Relaxed structures from a DFT study of S on Si's site in SiC (P63mc); 4H polytype

They can include metastable forms, forms that only their symmetry keeps from distorting, and reference structures, such as a clean host or a free molecule. Many lattices were held, and may come from another functional. Learned potentials proposed many of the starting structures, and made any amorphous part.

A supercell with the defect (48 C, 1 S and 47 Si atoms, charge -2), relaxed in r2SCAN:
96
Lattice="9.2337 5.3311 0 -9.2337 5.3311 0 0 5.3311 10.0772" pbc="T T T"
Si -4.61 2.703 0.006
Si -6.155 5.313 0
Si 0.023 5.315 0.002
Si 3.06 5.318 0.016
S 5.705 5.137 0.243
C -1.536 2.682 1.886
C 1.54 2.668 1.885
C -6.162 5.332 1.897
C -3.079 5.339 1.887
C -0.001 5.34 1.898
C 3.049 5.339 1.905
C -4.619 7.994 1.89
C -1.548 8.011 1.872
C 1.533 8.004 1.886
C 4.611 8.017 1.899
C -0.003 10.667 1.874
C 6.111 5.395 2.04
Si -0.003 1.777 2.504
Si 1.529 4.445 2.527
Si 4.585 4.441 2.527
Si -4.619 4.46 2.526
Si -1.539 4.453 2.514
Si -6.154 7.109 2.519
Si -3.081 7.115 2.517
Si -0.008 7.12 2.515
Si 3.068 7.112 2.52
Si 6.161 7.159 2.547
Si -1.539 9.795 2.501
Si 1.531 9.779 2.516
C -1.539 4.448 4.408
C 1.538 4.436 4.416
C -6.156 7.105 4.418
C -3.078 7.108 4.415
C -0.003 7.111 4.41
C 3.072 7.102 4.408
C 6.155 7.131 4.431
C -4.634 9.761 4.434
C -1.542 9.781 4.401
C 1.539 9.771 4.416
C 4.618 9.782 4.418
C 0.008 12.433 4.397
Si -0.001 5.33 5.039
Si -7.695 7.993 5.042
Si -1.544 8.007 5.039
Si 1.535 7.993 5.043
Si 4.604 8.002 5.039
Si 7.711 8.001 5.03
Si -3.087 10.67 5.036
Si -0.002 10.662 5.04
Si 3.079 10.663 5.048
Si -3.073 5.333 5.061
Si 3.074 5.325 5.052
Si -4.618 7.995 5.052
C 0.009 5.324 6.905
C -4.61 7.988 6.937
C -1.544 8.008 6.908
C 1.533 7.989 6.927
C 4.59 7.991 6.895
C 6.172 10.646 6.95
C -6.154 10.659 6.932
C -3.076 10.669 6.928
C 0.004 10.658 6.924
C 3.086 10.665 6.938
C -1.503 13.319 6.883
C 1.547 13.322 6.927
Si 6.166 8.819 7.535
Si 0 14.219 7.545
Si -1.511 6.234 7.596
Si 1.534 6.213 7.569
Si -6.152 8.882 7.563
Si -3.071 8.886 7.558
Si -0.005 8.878 7.569
Si 3.078 8.882 7.554
Si 1.54 11.549 7.567
Si 4.644 11.542 7.578
Si -4.612 11.561 7.575
Si -1.537 11.562 7.568
C -3.061 13.78 9.261
C -1.337 6.346 9.367
C 3.08 8.879 9.442
C 0.004 14.215 9.439
C 1.578 6.204 9.461
C -6.163 8.879 9.456
C -3.065 8.89 9.452
C 0.032 8.908 9.461
C -4.643 11.497 9.465
C -1.492 11.496 9.463
C 1.532 11.552 9.459
C 4.521 11.626 9.477
Si -0.013 5.356 10.039
Si -1.512 7.979 10.05
Si -1.528 13.283 10.032
Si 1.546 7.984 10.061
Si -3.067 10.665 10.064
Si -4.606 13.301 10.053
Si 1.536 13.325 10.065

A supercell with the defect (48 C, 1 S and 47 Si atoms, charge -2), relaxed in HSE06:
96
Lattice="9.2337 5.3311 0 -9.2337 5.3311 0 0 5.3311 10.0772" pbc="T T T"
Si -4.608 2.704 0.009
Si -6.156 5.308 0.001
Si 0.028 5.312 0.003
Si 3.061 5.317 0.018
S 5.701 5.14 0.253
C -1.536 2.684 1.886
C 1.54 2.669 1.885
C -6.165 5.333 1.899
C -3.08 5.341 1.887
C 0 5.341 1.899
C 3.048 5.339 1.907
C -4.619 7.996 1.89
C -1.55 8.013 1.868
C 1.532 8.005 1.886
C 4.609 8.02 1.902
C -0.005 10.668 1.872
C 6.097 5.402 2.022
Si -0.003 1.778 2.502
Si 1.527 4.445 2.528
Si 4.581 4.441 2.532
Si -4.62 4.463 2.527
Si -1.54 4.455 2.513
Si -6.154 7.11 2.518
Si -3.082 7.118 2.515
Si -0.01 7.122 2.513
Si 3.066 7.113 2.519
Si 6.158 7.165 2.547
Si -1.545 9.798 2.495
Si 1.528 9.781 2.517
C -1.539 4.448 4.407
C 1.537 4.437 4.417
C -6.156 7.105 4.418
C -3.079 7.109 4.414
C -0.005 7.113 4.408
C 3.07 7.103 4.407
C 6.154 7.13 4.43
C -4.634 9.761 4.438
C -1.546 9.784 4.396
C 1.538 9.772 4.418
C 4.617 9.783 4.418
C 0.009 12.434 4.395
Si -0.001 5.331 5.038
Si -7.695 7.993 5.042
Si -1.545 8.009 5.036
Si 1.534 7.994 5.043
Si 4.602 8.002 5.036
Si 7.713 8.001 5.026
Si -3.088 10.671 5.039
Si -0.004 10.664 5.04
Si -3.074 5.333 5.062
Si 3.073 5.327 5.055
Si -4.618 7.993 5.054
Si 3.079 10.664 5.05
C 0.01 5.325 6.904
C -4.61 7.986 6.943
C -1.544 8.01 6.906
C 1.533 7.991 6.927
C 4.586 7.993 6.89
C 6.174 10.645 6.948
C -6.152 10.661 6.934
C -3.076 10.671 6.93
C 0.002 10.659 6.924
C 3.088 10.667 6.942
C -1.498 13.32 6.877
C 1.548 13.323 6.928
Si 6.167 8.812 7.531
Si 0.001 14.221 7.544
Si -1.51 6.234 7.594
Si 1.535 6.213 7.57
Si -6.152 8.883 7.563
Si -3.07 8.889 7.561
Si -0.006 8.879 7.569
Si 3.078 8.882 7.554
Si 1.538 11.549 7.567
Si 4.65 11.538 7.584
Si -4.609 11.567 7.581
Si -1.54 11.567 7.572
C -3.06 13.734 9.237
C -1.334 6.35 9.364
C 3.081 8.88 9.443
C 0.004 14.215 9.438
C 1.58 6.201 9.461
C -6.162 8.873 9.457
C -3.063 8.891 9.455
C 0.036 8.907 9.462
C -4.647 11.492 9.469
C -1.483 11.488 9.465
C 1.536 11.552 9.459
C 4.539 11.617 9.498
Si -0.013 5.356 10.035
Si -1.508 7.981 10.048
Si -4.602 13.3 10.05
Si -1.529 13.277 10.025
Si 1.549 7.982 10.06
Si -3.066 10.668 10.063
Si 1.535 13.325 10.065

A supercell with the defect (48 C, 1 S and 47 Si atoms, charge -2), relaxed in PBEsol:
96
Lattice="9.2337 5.3311 0 -9.2337 5.3311 0 0 5.3311 10.0772" pbc="T T T"
Si -6.155 5.317 0
Si 0.016 5.321 0.003
Si 3.063 5.318 0.011
S 5.722 5.105 0.208
C -1.534 2.681 1.887
C 1.54 2.666 1.886
C -6.159 5.331 1.897
C -3.077 5.337 1.885
C 0 5.339 1.897
C 3.056 5.339 1.901
C -4.618 7.991 1.892
C -1.542 8.007 1.88
C 1.536 8.002 1.887
C 4.615 8.01 1.895
C 0.001 10.663 1.878
C 6.135 5.376 2.042
Si -0.002 1.775 2.507
Si 1.534 4.444 2.525
Si 4.592 4.439 2.52
Si -4.616 4.455 2.524
Si -1.538 4.451 2.514
Si -6.154 7.106 2.521
Si -3.078 7.111 2.518
Si -0.003 7.116 2.519
Si 3.073 7.11 2.519
Si 6.166 7.147 2.54
Si -1.531 9.79 2.512
Si 1.534 9.777 2.517
C -1.537 4.447 4.407
C 1.54 4.435 4.415
C -6.155 7.103 4.418
C -3.075 7.106 4.414
C 0.001 7.108 4.412
C 3.076 7.102 4.41
C 6.156 7.129 4.43
C -4.632 9.761 4.427
C -1.534 9.775 4.409
C 1.541 9.769 4.415
C 4.62 9.78 4.415
C 0.008 12.431 4.401
Si 0.001 5.328 5.039
Si -7.694 7.993 5.042
Si -4.616 7.997 5.047
Si -1.54 8.004 5.041
Si 1.537 7.992 5.044
Si 4.607 8.003 5.04
Si 7.709 8.001 5.03
Si -3.084 10.667 5.03
Si 0 10.659 5.044
Si 3.079 10.659 5.046
Si -3.072 5.332 5.056
Si 3.076 5.324 5.051
C 0.005 5.324 6.91
C -4.609 7.991 6.93
C -1.545 8.003 6.912
C 1.532 7.988 6.928
C 4.594 7.993 6.903
C 6.169 10.649 6.945
C -6.156 10.661 6.934
C -3.077 10.669 6.925
C 0.002 10.658 6.928
C 3.083 10.662 6.933
C -1.51 13.321 6.892
C 1.546 13.322 6.928
Si 6.162 8.835 7.529
Si 0.001 14.218 7.547
Si -1.518 6.232 7.595
Si 1.53 6.214 7.57
Si -6.151 8.88 7.562
Si -3.073 8.886 7.554
Si -0.008 8.876 7.569
Si 3.075 8.882 7.553
Si 4.634 11.549 7.569
Si -4.614 11.561 7.572
Si -1.539 11.562 7.565
Si 1.541 11.55 7.569
C 6.167 8.542 9.303
C -1.376 6.325 9.386
C -3.066 8.894 9.45
C 3.072 8.878 9.441
C 4.516 11.625 9.446
C 0.005 14.217 9.443
C 1.569 6.205 9.462
C -6.16 8.882 9.456
C 0.021 8.908 9.462
C -4.638 11.51 9.462
C -1.505 11.514 9.461
C 1.53 11.552 9.46
Si -0.015 5.352 10.048
Si -1.521 13.295 10.048
Si -4.608 8.026 10.076
Si -1.521 7.98 10.054
Si 1.538 7.985 10.063
Si -3.07 10.668 10.065
Si -4.622 13.306 10.065
Si 1.54 13.325 10.067

A supercell with the defect (48 C, 1 S and 47 Si atoms, charge -2), relaxed in RPBE:
96
Lattice="9.2337 5.3311 0 -9.2337 5.3311 0 0 5.3311 10.0772" pbc="T T T"
Si -4.608 2.697 0
Si -6.155 5.316 0.001
Si 0.018 5.32 0.003
Si 3.064 5.318 0.012
S 5.718 5.109 0.215
C -1.534 2.681 1.886
C 1.541 2.667 1.886
C -6.16 5.331 1.897
C -3.078 5.337 1.885
C 0 5.339 1.898
C 3.054 5.339 1.902
C -4.619 7.991 1.892
C -1.543 8.008 1.878
C 1.535 8.002 1.887
C 4.614 8.011 1.896
C 0.001 10.664 1.877
C 6.133 5.379 2.05
Si -0.002 1.775 2.506
Si 1.533 4.444 2.526
Si 4.592 4.44 2.521
Si -4.616 4.456 2.524
Si -1.538 4.451 2.514
Si -6.154 7.107 2.521
Si -3.079 7.112 2.518
Si -0.004 7.116 2.518
Si 3.072 7.111 2.519
Si 6.165 7.15 2.543
Si -1.532 9.791 2.512
Si 1.533 9.777 2.517
C -1.538 4.447 4.407
C 1.539 4.435 4.415
C -6.156 7.104 4.418
C -3.076 7.107 4.414
C 0 7.108 4.411
C 3.075 7.102 4.409
C 6.156 7.13 4.431
C -4.633 9.761 4.429
C -1.535 9.776 4.409
C 1.541 9.769 4.415
C 4.62 9.781 4.415
C 0.008 12.431 4.4
Si 0.001 5.328 5.038
Si -7.694 7.993 5.042
Si -4.616 7.996 5.048
Si -1.541 8.005 5.041
Si 1.537 7.993 5.044
Si 4.606 8.003 5.039
Si 7.71 8.001 5.029
Si -3.085 10.667 5.03
Si 0 10.659 5.044
Si 3.079 10.66 5.046
Si -3.072 5.332 5.057
Si 3.075 5.324 5.051
C 0.006 5.324 6.908
C -4.61 7.991 6.931
C -1.545 8.004 6.911
C 1.532 7.989 6.928
C 4.593 7.993 6.901
C 6.17 10.649 6.946
C -6.156 10.661 6.934
C -3.077 10.669 6.926
C 0.002 10.658 6.928
C 3.083 10.663 6.933
C -1.508 13.321 6.89
C 1.546 13.322 6.928
Si 6.163 8.832 7.528
Si 0.001 14.219 7.547
Si -1.516 6.233 7.596
Si 1.53 6.214 7.571
Si -6.151 8.881 7.562
Si -3.073 8.886 7.555
Si -0.008 8.876 7.569
Si 3.075 8.882 7.553
Si 1.54 11.55 7.569
Si 4.635 11.547 7.569
Si -4.613 11.561 7.573
Si -1.54 11.563 7.566
C 6.17 8.522 9.293
C -1.37 6.328 9.383
C -3.065 8.893 9.45
C 3.073 8.878 9.441
C 4.514 11.628 9.448
C 0.005 14.217 9.442
C 1.571 6.205 9.462
C -6.161 8.882 9.456
C 0.023 8.908 9.462
C -4.639 11.508 9.463
C -1.502 11.51 9.461
C 1.531 11.552 9.46
Si -0.015 5.353 10.045
Si -1.522 13.292 10.045
Si -1.519 7.979 10.053
Si 1.54 7.985 10.062
Si -3.069 10.667 10.064
Si -4.619 13.306 10.063
Si 1.539 13.325 10.066
